First-principles data

According to DFT-LDA, a 2D sheet of WTe2 has an ionisation energy of 4.79 eV. At the DFT (PBE) level, the (001) surface of rock-salt BaO (space group Fm-3m) (14.0 Å film) shows an ionisation energy of 3.10 eV. As measured, BaO (Fm-3m) has an ionisation energy of 5 eV (photoemission threshold). According to HSEsol, a 2D sheet of BiP2V3C6 (remark: doubtful) has an ionisation energy of 6.38 eV. At the PW91 level, zincblende HgTe(110) (6.9 Å thick film) shows an ionisation energy of 4.82 eV. In experiments on HgTe (F-43m), the ionisation energy is 5.5 eV (photoelectric threshold). At the DFT-LDA level, scheelite-type ZrSiO4(001) (5.3 Å thick film) shows an ionisation energy of 7.69 eV. At the DFT-LDA level, B1 AgCl(001) (16.3 Å thick film) shows an ionisation energy of 5.62 eV. Measurements on AgCl (Fm-3m) find an ionisation energy of 6 eV (photoemission threshold). At the DFT (PBE) level, monoclinic AlGaO3(100) (20.9 Å thick film) shows an ionisation energy of 6.91 eV. At the DFT (PBEsol) level, a (001) film of KCl (about 12 Å thick, with Au for the outermost K) shows an ionisation energy of 6.70 eV. According to PBE+D3, NaCl(110) (9.9 Å thick film) has an ionisation energy of 6.18 eV. Experimentally, NaCl (Fm-3m) has an ionisation energy of 8.54 eV (photoelectric threshold). At the DFT-LDA level, a 2D sheet of Al4Ga2Se3S3 shows an ionisation energy of 5.94 eV. According to rev-vdW-DF2, a 2D sheet of Ge2SeTe (space group Pmc21, no. 26) (thickness 1 layer) has an ionisation energy of 4.50 eV. According to DFT (PBE), Lu2Si3N4O3(100) (space group P-421m, no. 113) (7.6 Å thick film) has an ionisation energy of 4.48 eV. According to PBE+D3(BJ), Al5P2As3(11-20) (space group R3m, no. 160) (8.0 Å thick film) has an ionisation energy of 5.49 eV. At the DFT (PBE) level, Ga3AsSb2(010) (space group Imm2, no. 44) (6.4 Å thick film) shows an ionisation energy of 4.82 eV. At the DFT (PBE) level, the (0001) surface of Sc2O3 (space group P-3m1) (16.6 Å film) shows an ionisation energy of 6.98 eV. At the DFT (PBEsol) level, Hg2ZnTe3(010) (space group Imm2, no. 44) (6.9 Å thick film) shows an ionisation energy of 5.04 eV. At the DFT (PBEsol) level, chalcopyrite MgSiN2(110) (space group I-42d, no. 122) (4.9 Å thick film) shows an ionisation energy of 5.06 eV. According to r²SCAN+rVV10, a 2D sheet of Sc2F3Br3 (remark: doubtful) has an ionisation energy of 6.49 eV. At the DFT-LDA level, zincblende SiGe(110) (4.0 Å thick hydrogen-passivated film) shows an ionisation energy of 4.91 eV. According to PBE+D3(BJ), a 2D sheet of InGaSe2 (space group P63mc, no. 186) (thickness 1 layer) (remark: doubtful) has an ionisation energy of 6.05 eV. According to DFT (PBE), Na3Ag2F5(010) (space group Immm, no. 71) (9.7 Å thick film) has an ionisation energy of 5.01 eV. According to DFT (PBEsol), wurtzite CuCl(11-20) (space group P63mc, no. 186) (3.7 Å thick film) has an ionisation energy of 4.88 eV. According to DFT-LDA, a neutral selenium-on-tellurium antisite defect (site 5 of 5) in a sheet of Bi3Sb3Se4Te5 (calculated in a cell of 30 atoms) (remark: doubtful) has an ionisation energy of 5.40 eV. At the DFT (r2SCAN) level, GeSiO4(001) (space group P2/c, no. 13) (9.3 Å thick film) shows an ionisation energy of 7.75 eV.